DFT results

* PtTe2 (space group P-3m1), +1% uniaxial strain along [11-20]: HSE06 (remark: without LO-TO splitting) ω$_{max}$(Γ) 176 cm^-1
* Al$_{4}$As$_{3}$Sb (space group No. 160): r2SCAN (remark: without LO-TO splitting) ω$_{max}$(Γ) 382 cm^-1
* dicalcium plumbide (space group No. 225): optB86b-vdW (remark: without LO-TO splitting) ω$_{max}$(Γ) 169 cm^-1
* Mn-Pt compound MnPt$_{4}$ (space group No. 87): HSE06 (remark: not the ground state; without LO-TO splitting) ω$_{max}$(Γ) 207 cm^-1